Simulation summary

1. W₂CoAl₅ intermetallic (P4/mmm): LAK N(E) within ~0.2 eV of EF 0.261 states/eV per atom, near-EF spin polarization -63.12 %, highest spin magnetic moment among all atomic sites 1.840 μ_B